Simulation summary

Cr₂W₅V₅ [No. 12] was studied in r²SCAN, where its CIE 1976 lightness equals 81, its CIE a* equals -1, its CIELAB b* equals 2 and its metric chroma C*ab equals 2.